compound  symmetry  system  method  DOS within ~0.2 eV of E_F [states/eV per atom]
LaYNiCu  F-43m  (110) surface, 4.9 Å film  r2SCAN meta-GGA  0.759